DFT results

Calculations on MnPbBa2O6 (P-3m1) (parallel spin configuration) with HSE06 yield a magnetic moment per atom of 0.30 μB per atom.
With r2SCAN, we obtain for Al3Cu7Ru2 (I-4m2) a magnetic moment per atom of 0.09 μB per atom.
Calculations on Pd5Pt2Fe3 (P4/mmm) (in the Fe3Pt2Ni5 lattice) with r2SCAN yield a magnetic moment per atom of 1.10 μB per atom.
Calculations on Ti2VS4Te2 (P3m1) (on the lattice of W2VS4Te2) with rev-vdW-DF2 yield a magnetic moment per atom of 0.11 μB per atom.
With r2SCAN, we obtain for LaFeGa3 (I4mm) a magnetic moment per atom of 0.54 μB per atom.
Calculations on SnNi6Mn (P4/mmm) with rSCAN yield a magnetic moment per atom of 0.78 μB per atom.
Calculations on Ti2WMn3 (P4/mmm) with r2SCAN yield a magnetic moment per atom of 0.13 μB per atom.
Calculations on Fe6Co2MnNi (I4mm) (I4mm order with 71% unlike pairs) with r2SCAN (remark: doubtful: the cell isn't fully relaxed) yield a magnetic moment per atom of 2.45 μB per atom.
With r2SCAN, we obtain for Co3Ru7 (P-6m2) (remark: doubtful) a magnetic moment per atom of 0.51 μB per atom.
Calculations on Al2CoFe4 (R-3m) (at p = 6 GPa) with LDA yield a magnetic moment per atom of 0.96 μB per atom.
With PBEsol, we obtain for VZr2HfN4 (Cm) (uniaxially strained by +1.5% along [100], zero transverse strain) a magnetic moment per atom of 0.00 μB per atom.
Calculations on CaMn2Sn2 (Fmmm) (on the lattice of CaAg2Sn2) with PBEsol yield a magnetic moment per atom of 1.33 μB per atom.